Within HSE06-D3(BJ)//r2SCAN+rVV10 with a ωB97M-V cluster correction, the etch step (*O)3Si(OH) + H2O(g) + H2O(g) → (*O)2Si(OH)2 + *OH + H2O(g) (H2O breaking the Si-O back bond, with a second H2O as the proton's relay) on amorphous SiO2 with a surface concentration of 1.4 free –OH sites/nm² (at the Si that starts bonded to O at 1.62, O at 1.63, O at 1.65 and O at 1.66 Å, whose 1.66 Å bond breaks, 1.45 nm² cell) (remark: r2SCAN+rVV10 missed its lab check on barriers; one patch of a glass that a learned potential made; one site of one small amorphous model; the barrier may be largely the molecule's release from another site; the surface is metastable, as it has a lower form) is found to have an activation barrier (from the adsorbed state) of 0.52 eV, a transition-state energy (relative to the separated reactants) of -0.77 eV, a reverse barrier (from the adsorbed products) of 1.37 eV and an overall barrier (largest rise from any state to a later one, desorption included) of 0.52 eV.

the gas-phase protolysis Al(CH3)F2 + HF → AlF3 + CH4 was studied in transition-state theory with Eckart tunneling on ωB97M-V//ωB97X-D3(BJ) (remark: this method missed its lab check on rates; overstated, as the saddle lies below the reactants), where its log10 of the reaction probability per collision (100 °C, high-pressure limit) equals -1.5, its log10 of the reaction probability per collision (200 °C, high-pressure limit) equals -2.0, its log10 of the reaction probability per collision (300 °C, high-pressure limit) equals -2.3 and its log10 of the reaction probability per collision (400 °C, high-pressure limit) equals -2.5.

An O atom (bonded to 2 In and 1 Zn; 2.38 Å from the defect) at an O vacancy holding one H (charge -1; as H on metal; the missing O was bonded to 3 In and 1 Zn; nearest metals Zn at 2.1 Å, In at 2.3 Å, In at 2.5 Å, In at 2.5 Å and In at 2.8 Å) in low-density amorphous InGaZnO4 (5.53 g/cm³) was studied in LAK on r2SCAN geometries (remark: such values missed their lab check; a learned potential made the glass; it may ionize in a larger cell; metals trap two of the electrons, and in HSE06 such forms are almost never as stable as charge +1), where its quadrupole coupling C_Q of ¹⁷O equals 2.58 MHz.

An O atom (bonded to 1 Ga and 2 Zn; 2.73 Å from the defect) at interstitial H (charge -1; as H on metal; nearest metals Zn at 1.6 Å, Zn at 1.7 Å, Zn at 2.5 Å, Zn at 3.0 Å and Ga at 3.0 Å) in amorphous Ga-Zn-O with Ga:Zn = 1:5 was studied in HSE06 on r2SCAN geometries (remark: such values missed their lab check; a learned potential made the glass; usually not the lowest form at this charge; includes a lasting rearrangement of the glass), where its quadrupole coupling C_Q of ¹⁷O equals 4.82 MHz.

The (Ti(Hf)–H(i)) defect complex in o-hafnium dioxide (space group Pca2_1, orthorhombic) (charge -2, C1 symmetry, local vibrational mode: the 2nd highest of 3) was studied in r2SCAN, where its share of the mode's kinetic energy (on the defect's H) equals 0.97.

Within r2SCAN-D4/SMD//B3LYP-D4, HBr attack on a Ga(OH)2(H2O)-OGa(OH)2(H2O) cluster representing Ga2O3 with Ga–O bond rupture in aqueous medium (3 further explicit waters, etchant at 1 mol/L, its parts already together, a path on which the metal first binds the new group) (remark: this method missed its lab check; includes the metal's uptake of water; the metal may hold too few waters; forms with a further bridge, which can be much lower, were left out) is found to have a Gibbs energy of the reactant complex relative to the separated reactants (25 °C) of -40.4 kJ/mol and a Gibbs energy of the first transition state relative to the separated reactants (Ga-Br forms and H transfer, 25 °C) of -32.0 kJ/mol.

Within RPBE, diffusion of the pair of substitutional Ta and a vacancy on Ti sites along the (011) twin boundary in C54 TiSi2 (with a the shortest axis and c the longest) (remark: not checked against measurements) is found to have a migration barrier (along [01-1]) of 3.94 eV.

Within r2SCAN+rVV10, a single C atom on a pristine freestanding 1H-MoS2 monolayer (at its deepest site) (remark: a lower state that displaces an atom of the sheet isn't counted) is found to have a distance from the sheet's mid-plane of 0.00 Å, a Bader charge of C of -0.61 e, a magnetic moment in the PAW sphere of C of 0.00 μB, a shortest distance from the guest C to the sheet's Mo of 2.03 Å, a largest displacement of an atom of the sheet of 0.20 Å and a net spin moment of 0.00 μB.

Within r2SCAN, substitutional tin (Sn_In) with additional fluorine near the a-HfO2/a-In2O3 heterointerface (0.3 Å into the amorphous In2O3 from interface 1) (remark: one site in one model; its depth differs with its charge; not checked against measurements) is found to have a binding energy (positive if bound) relative to interstitial F 5.8 Å into the amorphous In2O3 (Fermi level at mid-gap of amorphous In2O3) of -0.02 eV and a binding energy (positive if bound) relative to interstitial F 5.8 Å into the amorphous In2O3 (Fermi level at the CBM of amorphous In2O3) of -0.02 eV.

Within r2SCAN+rVV10, a 3-atom Sb cluster on Ru(0001) covered by a full monolayer of H in fcc hollow sites (lowest flat-lying form) is found to have a shortest Sb-Sb distance within the cluster of 3.16 Å, a shortest distance to a surface Ru atom of 2.62 Å, a net Bader charge on the cluster of 0.92 e, a net Hirshfeld spin moment on the cluster of 0.0 μB and an adhesion energy against the free cluster frozen in this shape (positive if bound) of 5.98 eV.

Within r2SCAN+rVV10//rev-vdW-DF2, the reaction cyclo[CH(CH2CH3)CH2CH2CH2CH2]* → cyclo[C(CH2CH3)CH2CH2CH2CH2]* + H* on Al/Ru-terminated RuAl(110) (remark: not checked against measurements; the slab's lower magnetic state isn't used) is found to have a reaction energy (each species adsorbed separately) of 0.07 eV.

Within r2SCAN on HSE06 geometries, the (Hf(Zr)–Y(Zr)) defect complex in m-zirconium oxide (charge +1, spin 1, about C1 symmetry, nucleus: Zr with 7 O at 2.09 to 2.18 Å, 2.18 Å from the atom with the most spin) (remark: the sign means little, as η is near 1) is found to have a quadrupole coupling eQVzz/h of ⁹¹Zr of 21.7 MHz.

Within r2SCAN+rVV10, m-phase HfO2 (P21/c) containing yttrium at 12.5% and tungsten at 6.25% of all cations (stress-free, one quasi-random Hf26Y4W2O64 cell) is found to have a monoclinic angle of 99.1 degrees and a volume per cation site of 34.71 Å³.

Within PBEsol, perovskite BaTiO3 with 1 Ba replaced by Ca and 1 Ti by Hf in a supercell of 8 formula units (one quasi-random cell, stress-free, space group R3m, pseudocubic axes a ≤ b ≤ c, single domain at 0 K and fixed strain) (remark: the same calculation in r2SCAN+rVV10 missed its lab check; the cell is polar, so this may be a frozen ferroelectric's response) is found to have a permittivity between fields of ±1 MV/cm (along c) of 62.1, a polarization induced by 1 MV/cm (along c, in the stiffer sense) of 4.60 μC/cm², an energy density stored at 1 MV/cm (along c, in the stiffer sense) of 2.21 J/cm³, a polarization induced by 1 MV/cm (along c, in the softer sense) of 6.23 μC/cm² and an energy density stored at 1 MV/cm (along c, in the softer sense) of 3.39 J/cm³.

Within PBEsol, polar orthorhombic (Pca21) Hf0.5Zr0.5O2 with Y on 12.5% of the cation sites and Mo on 6.25% of the cation sites (stress-free, one quasi-random Hf13Zr13Y4Mo2O64 cell, uniform polarization reversal through the tetragonal structure) (remark: the same calculation in r2SCAN+rVV10 missed its lab check; the tetragonal structure is distorted; real films switch at far lower fields) is found to have an intrinsic coercive field from the path's steepest slope (forward) of 9.4 MV/cm and an intrinsic coercive field from the path's steepest slope (backward) of 9.0 MV/cm.

Cl on O's site in Cu2O (space group Pn-3m) (net spin 1 μB at charge 0 and 0 μB at charge -1, in a metastable form at charge 0) was studied in DD-r2SCAN (remark: it has rearranged away from the named sites; one charge is never the lowest (negative U); such barriers missed their lab check, and real ones can be far lower), where its Marcus capture barrier (electron capture at charge 0) equals 1.73 eV and its Marcus capture barrier (hole capture at charge -1) equals 0.42 eV.

Within HISS, the point defect Mo(Ga) in beta-gallia (space group C2/m, monoclinic) (on the Ga site with 6 O neighbours at a mean 2.00 Å, net spin 2 μB at charge +1 and 3 μB at charge 0) (remark: this method missed its lab check) is found to have a transition level above valence band (+1/0) of 3.58 eV and a transition level below conduction band (+1/0) of 1.81 eV.

Within harmonic transition-state theory on RPBE//rev-vdW-DF2, CH3CH2CH2CH2* → CH3CH2CH2CH* + H* on Rh(100) is found to have a log10 of the forward rate constant in s⁻¹ (200 °C) of 11.2, a log10 of the forward rate constant in s⁻¹ (300 °C) of 11.6, a log10 of the forward rate constant in s⁻¹ (400 °C) of 11.8 and a log10 of the backward rate constant in s⁻¹ (300 °C, per site at unit coverages) of 8.8.

a single H2S molecule on a suspended graphene membrane with one hydrogen-passivated pore (ten atoms of two fused rings removed, 8 edge sites, one H per site) was studied in rev-vdW-DF2 on r2SCAN+rVV10 geometries (remark: r2SCAN+rVV10 missed its lab check on the few such cases measured; a lower path may be missing; partly strain, at r2SCAN+rVV10's lattice constant), where its energy relative to the free gas (at the transition state for passing through) equals 0.27 eV and its barrier to pass through the sheet from its physisorption well equals 0.52 eV.

h-BN-like ZnO with 25% Be substitution on the cation sublattice, layers constrained to be planar (clamped to the wurtzite phase's (0001) plane at -2% biaxial strain, one quasi-random Zn36Be12O48 cell) was studied in r2SCAN+rVV10, where its volume per cation site equals 21.42 Å³, its c/a ratio equals 1.784 and its mean in-plane stress (positive if tensile) equals -12.6 GPa.

The etch step (*Ge)GeI3 + H(g) → *Ge• + GeHI3(g) (H• breaking the last Ge-Ge back bond) on H-terminated Ge(111) (one H per surface Ge atom) (1.25 nm² cell) was studied in r2SCAN+rVV10 (remark: its k-points omit Γ, so the gap may be too wide), where its highest occupied level of the slab (before the step, relative to vacuum) equals -5.19 eV and its lowest unoccupied level of the slab (before the step, relative to vacuum) equals -4.01 eV.

The point defect Co(Al) in alpha-aluminium oxide (charge -2, spin 1, about C3 symmetry, nucleus: O with 3 Al at 1.77 to 1.87 Å and 1 Co at 2.04 Å, 2.04 Å from the atom with the most spin, mean of 3 alike) was studied in HSE06, where its principal ¹⁷O hyperfine value (smallest in size) equals -10.6 MHz, its principal ¹⁷O hyperfine value (middle in size) equals -10.7 MHz, its principal ¹⁷O hyperfine value (largest in size) equals -18.2 MHz and its core-polarization part of the isotropic ¹⁷O hyperfine coupling equals 0.86 MHz.

Within r2SCAN on r2SCAN+rVV10 geometries, a surface Al atom (bonded to 3 N; 1.9 Å below the adsorbate-free surface's top heavy atom) beside intact adsorbed ZnEt2 on partially F-terminated AlN(0001) (three F to every four top Al atoms) (coverage 1.00 per nm²) (remark: the slab has an unscreened polarization field; at best metastable, as a reacted form is lower; a bond of the surface opens) is found to have a Bader charge of Al (ground state) of 2.39 e and a Bader charge of Al (with the core hole, counting its charge) of 2.58 e.

Within r2SCAN+rVV10, scandium- and hydrogen-doped tetragonal HfO2 (space group P42/nmc) with Sc on 6.25% of the cation sites and H on 3.12% of the anion sites (stress-free, one quasi-random Hf30Sc2O62H2 cell) (remark: not checked against measurements) is found to have a shortest edge of the pseudocubic cell of 5.045 Å, a middle edge of the pseudocubic cell of 5.047 Å and a longest edge of the pseudocubic cell of 5.169 Å.

Within r2SCAN on r2SCAN+rVV10 geometries, γ-InSe in space group R3m with Cl on 2% of its Se sites, N(Cl) = 3.4×10²⁰ cm⁻³ (bulk layered crystal, periodic array of neutral dopants, site beside 3 In (in its layer's upper half, along z), at the undoped r2SCAN+rVV10 lattice, no spin-orbit coupling) (remark: the same calculation in HSE06 missed its lab check) is found to have an optical effective mass along c (undoped host with as many electrons in rigid bands) of 0.295 m_e and an optical effective mass perpendicular to c (undoped host with as many electrons in rigid bands) of 0.325 m_e.

the reaction Ni(CH2CHCH2)(Cp)* → Ni(Cp)* + CH2CHCH2* on Ni/Si-terminated NiSi(111) precovered with 2.6 Si per nm² (1.16 nm² cell) was studied in RPBE//rev-vdW-DF2, where its activation barrier from the adsorbed reactant equals 0.44 eV.

The point defect Ti(Ga) in zinc-blende gallium(III) arsenide (space group F-43m, cubic) (charge -1, 2 unpaired electrons, no free-carrier scattering) was studied in PBEsol (partly with r2SCAN force constants) + T-matrix and Boltzmann transport (remark: the same calculation in r2SCAN missed its lab check on dopants that give free carriers; the defect's scattering is probably a little low; leaves out scattering by the defect's spin or reorientation; from a small supercell, whose images affect the defect strongly; the force constants are rough; sensitive to a small gap between the defect's levels), where its threshold defect concentration (lowering the lattice thermal conductivity at 300 K by 10%) equals 1e+19 cm⁻³ and its threshold defect concentration (lowering the lattice thermal conductivity at 300 K by 50%) equals 2.2e+20 cm⁻³.

An In atom (bonded to 6 O; 3.17 Å from the defect) at an O vacancy holding two H (charge +2; as one H on metal and a hydroxyl; the missing O was bonded to 2 In and 1 Zn; nearest metals In at 1.8 Å, Zn at 2.5 Å, Zn at 2.7 Å, In at 2.8 Å and Zn at 3.2 Å) in non-crystalline In–Ga–Zn oxide with [In]:[Ga]:[Zn] = 2:1:2 was studied in HSE06 on r2SCAN geometries (remark: such values missed their lab check, which had only other elements; a learned potential made the glass; the structure isn't a minimum in HSE06; includes a lasting rearrangement of the glass), where its quadrupole coupling C_Q of ¹¹⁵In equals -274 MHz.

Within LAK on r2SCAN geometries, an O atom (bonded to 4 In; to 3 In without the defect; 3.19 Å from the defect) at interstitial H (charge -1; as a hydroxyl; nearest metals In at 2.6 Å, In at 2.7 Å, In at 2.7 Å, In at 3.0 Å and In at 3.1 Å) in amorphous In-Zn-O with In:Zn = 5:1 (remark: such values missed their lab check; a learned potential made the glass; it may ionize in a larger cell; metals trap two of the electrons, and in HSE06 such forms are almost never as stable as charge +1; includes a lasting rearrangement of the glass) is found to have a quadrupole coupling C_Q of ¹⁷O of -1.50 MHz.

interstitial O near the HfO2/Si(001) interface (0.7 Å into the Si from interface 1, the upper (001) face of Si against HfO2, bonded to 2 Si at charge 0, bonded to 1 Hf + 2 Si at charge -2) was studied in TASK (remark: one site in one model; not converged with the cell's size; the same calculation in HSE06 missed its lab check), where its effective correlation energy U (charge -1) equals -2.09 eV.

Within RPBE//rev-vdW-DF2, the reaction AlI3* → AlI2* + I* on Al/Ir-terminated IrAl(110) precovered with 4.9 I per nm² (1.02 nm² cell) (remark: any barrier to entering the layer is left out) is found to have an energy of the transition state relative to the gas-phase reactant of 1.60 eV.

Within one-shot HSE06 on r2SCAN+rVV10 orbitals and geometries, a substrate-free ZrO2 film 6 cation layers thick, cut parallel to the (001) plane of the monoclinic P21/c crystal (2×1 cell, bare, doped with 2 Al for Zr and 1 O vacancy per 54 Å² cell, dopants in the outermost cation layer) (remark: not checked against measurements; the k-mesh can miss a band edge) is found to have an ionisation energy (face near the dopants) of 8.58 eV, an ionisation energy (far face) of 8.55 eV, an electron affinity (face near the dopants) of 3.34 eV, an electron affinity (far face) of 3.32 eV and a theoretical band gap (counting any surface states) of 5.24 eV.